[LAK on r²SCAN geometries] amorphous In-Ga-Zn oxide (In:Ga:Zn = 1:2:1), In atom (bonded to 5 O; 3.56 Å from the defect) at interstitial H (charge -1; as H on metal; nearest metals Zn at 1.6 Å, Ga at 1.9 Å, Ga at 3.0 Å, Ga at 3.1 Å and Ga at 3.2 Å) (remark: such values missed their lab check, which had only other elements; a learned potential made the glass; usually not the lowest form at this charge): quadrupole coupling C_Q of ¹¹⁵In = 183 MHz
[r²SCAN+rVV10] polar orthorhombic (Pca21) ZrO2 with uncompensated vacancies on 1.56% of the O sites, (001) film at -2% biaxial strain, Zr32O63 cell, uniform polarization reversal with the polar and spacer layers swapping roles (remark: this method missed its lab check; real films switch at far lower fields): intrinsic coercive field from the path's steepest slope (forward) = 11.0 MV/cm, intrinsic coercive field from the path's steepest slope (backward) = 9.4 MV/cm